Calculated properties

antiparallel bilayer PtS2 sliding from AbC AcB to AbC BaC stacking, under a vertical pressure of 4 GPa, sites lettered from the bottom, anions in capitals by LDA (remark: the same calculation in r2SCAN+rVV10 missed its lab check) => domain wall (DW) width (shear type, Frenkel-Kontorova estimate) 1.91 nm
an antiparallel bilayer of PtSe2 sliding from AbC AcB to AbC BaC stacking, at +4% biaxial strain, sites lettered from the bottom, anions in capitals by r²SCAN+rVV10 (remark: this method missed its lab check) => domain wall (DW) width (shear type, Frenkel-Kontorova estimate) 3.04 nm
parallel-aligned MoS2 bilayer undergoing in-plane interlayer translation from AbA BcB to AbA CaC registry, under a vertical pressure of 1 GPa, sites lettered from the bottom, anions in capitals by optB86b-vdW (remark: the same calculation in r2SCAN+rVV10 missed its lab check; sensitive to the choice of valence shells) => domain wall (DW) width (shear type, Frenkel-Kontorova estimate) 3.33 nm
an antiparallel bilayer of SnSe2 sliding from AbC AcB to AbC BaC stacking, at +4% biaxial strain, sites lettered from the bottom, anions in capitals by r²SCAN+rVV10 (remark: this method missed its lab check) => domain wall (DW) width (shear type, Frenkel-Kontorova estimate) 2.82 nm
parallel-aligned MoSe2 bilayer undergoing in-plane interlayer translation from AbA BcB to AbA CaC registry, at -4% biaxial strain, sites lettered from the bottom, anions in capitals by optB86b-vdW (remark: the same calculation in r2SCAN+rVV10 missed its lab check; sensitive to the choice of valence shells) => domain wall (DW) width (shear type, Frenkel-Kontorova estimate) 4.57 nm
antiparallel bilayer HfS2 sliding from AbC AcB to AbC BaC stacking, under a vertical pressure of 4 GPa, sites lettered from the bottom, anions in capitals by rev-vdW-DF2 (remark: the same calculation in r2SCAN+rVV10 missed its lab check; sensitive to the choice of valence shells) => domain wall (DW) width (shear type, Frenkel-Kontorova estimate) 2.84 nm
a parallel bilayer of H-MoTe2 sliding from AbA BcB to AbA CaC stacking, at +1% biaxial strain, sites lettered from the bottom, anions in capitals by r²SCAN+rVV10 (remark: this method missed its lab check) => domain wall (DW) width (shear type, Frenkel-Kontorova estimate) 3.49 nm
an antiparallel bilayer of HfSe2 sliding from AbC AcB to AbC BaC stacking, at +2% biaxial strain, sites lettered from the bottom, anions in capitals by rev-vdW-DF2 (remark: the same calculation in r2SCAN+rVV10 missed its lab check; sensitive to the choice of valence shells) => domain wall (DW) width (shear type, Frenkel-Kontorova estimate) 4.37 nm
antiparallel bilayer SnS2 sliding from AbC AcB to AbC BaC stacking, sites lettered from the bottom, anions in capitals by rev-vdW-DF2 (remark: the same calculation in r2SCAN+rVV10 missed its lab check; sensitive to the choice of valence shells) => domain wall (DW) width (shear type, Frenkel-Kontorova estimate) 3.43 nm
parallel-aligned WSe2 bilayer undergoing in-plane interlayer translation from AbA BcB to AbA CaC registry, under a vertical pressure of 0.5 GPa, sites lettered from the bottom, anions in capitals by optB86b-vdW (remark: the same calculation in r2SCAN+rVV10 missed its lab check; sensitive to the choice of valence shells) => domain wall (DW) width (shear type, Frenkel-Kontorova estimate) 3.78 nm
a parallel bilayer of InSe sliding from AbbA BccB to AbbA CaaC stacking, under a vertical pressure of 2 GPa, sites lettered from the bottom, anions in capitals by rev-vdW-DF2 (remark: the same calculation in r2SCAN+rVV10 missed its lab check; sensitive to the choice of valence shells) => domain wall (DW) width (shear type, Frenkel-Kontorova estimate) 2.27 nm
2 QL α-In2Se3 film (octahedral sides out, tetrahedral sides in) sheared from AcBbA BcCaB to AcBbA CaAbC stacking order, under a vertical pressure of 1 GPa, sites lettered from the bottom, anions in capitals by optB86b-vdW (remark: the same calculation in r2SCAN+rVV10 missed its lab check; a layer's own planes slip at some shifts, so it may keep its form only by symmetry; sensitive to the choice of valence shells) => domain wall (DW) width (shear type, Frenkel-Kontorova estimate) 2.73 nm
an antiparallel bilayer of ZrSe2 sliding from AbC AcB to AbC BaC stacking, at -4% biaxial strain, sites lettered from the bottom, anions in capitals by rev-vdW-DF2 (remark: the same calculation in r2SCAN+rVV10 missed its lab check; rough, as the gap is nearly or fully closed; sensitive to the choice of valence shells) => domain wall (DW) width (shear type, Frenkel-Kontorova estimate) 4.29 nm
a bilayer of WSSe (Se-W-S from the bottom) on WSSe (S-W-Se from the bottom) sliding from AbA BcB to AbA CaC stacking, sites lettered from the bottom, anions in capitals by optB86b-vdW (remark: the same calculation in r2SCAN+rVV10 missed its lab check; sensitive to the choice of valence shells) => domain wall (DW) width (shear type, Frenkel-Kontorova estimate) 4.44 nm
parallel-aligned WS2 bilayer undergoing in-plane interlayer translation from AbA BcB to AbA CaC registry, under a vertical pressure of 0.5 GPa, sites lettered from the bottom, anions in capitals by optB86b-vdW (remark: the same calculation in r2SCAN+rVV10 missed its lab check; sensitive to the choice of valence shells) => domain wall (DW) width (shear type, Frenkel-Kontorova estimate) 3.94 nm
R-stacked bilayer BN switching from Ab Bc to Ab Ca stacking by interlayer sliding, at +1% biaxial strain, sites lettered from the bottom, anions in capitals by LDA (remark: the same calculation in r2SCAN+rVV10 missed its lab check) => domain wall (DW) width (shear type, Frenkel-Kontorova estimate) 6.40 nm